First-principles data

## Mn4As6S3 (space group R3m, rhombohedral)
DFT (PBEsol) results
remark: doubtful: the average over energy may be far from the value at the Fermi level itself, and can even change the other way
electronic DOS in a window of about ±0.4 eV centered on the Fermi energy: 0.327 states/eV per atom